crystal  case  method  remark  result
breaking of the Sc-O bond by HCl(aq) in scandium silicate modeled as the cluster Sc(OH)2(H2O)-OSi(OH)3  explicit solvation by 3 extra waters, 1 molar etchant in preassociated form, bond from metal to entering group formed first  PBE0-D3(BJ)/SMD//B3LYP-D4  this method missed its lab check; the change with temperature is unreliable; the metal has fewer neighbors than in many solids, so may react far more easily than its film; the metal may hold too few waters; ωB97M-V's barriers on metals are below measured ones; forms with a further bridge, which can be much lower, were left out  log10 of the Eyring rate constant per bond (s⁻¹) at 80 °C and 1 M preassociated etchant 5.2
H3PO4 attack on the Si-O bond of Si(OH)2-O in the Si(OH)2O(SiH2O)4 ring, a cluster model of SiO2, in water with H3O⁺ present  3 additional explicit water molecules, 1 M preassociated etchant, associative pathway  PBE0-D3(BJ)/SMD//B3LYP-D4  this method missed its lab check; the change with temperature is unreliable  log10 of the Eyring rate constant per bond (s⁻¹) at 80 °C and 1 M preassociated etchant 1.3; log10 of the Eyring rate constant per bond (s⁻¹) at 160 °C and 1 M preassociated etchant 1.2
H2SO5(aq) oxidation of the Si–C bond of the SiC or SiCO cluster model Si(OH)2F–CH2SiH3  microsolvated by 3 additional waters, 1 M etchant with its components preassociated, oxidation via a stepwise route  LC-ωPBE-D3(BJ)/SMD//B3LYP-D4  this method missed its lab check; the change with temperature is unreliable  log10 of the Eyring rate constant per bond (s⁻¹) at 80 °C and 1 M preassociated etchant -12.3; log10 of the Eyring rate constant per bond (s⁻¹) at 130 °C and 1 M preassociated etchant -10.5
Hf–N bond cleavage in Hf(OH)3-NHHf(OH)3 (a cluster model of the oxidized hafnium nitride surface) by F⁻ in aqueous solution  3 extra explicit H2O, [etchant] = 1 M, incoming ligand coordinates to the metal first  LC-ωPBE-D3(BJ)/SMD//B3LYP-D4  this method missed its lab check; the change with temperature is unreliable; the metal has fewer neighbors than in many solids, so may react far more easily than its film; the metal may hold too few waters; ωB97M-V's barriers on metals are below measured ones; forms with a further bridge, which can be much lower, were left out  lg(k/s⁻¹) per bond from Eyring theory at 80 °C and c(etchant) = 1 mol/L 3.1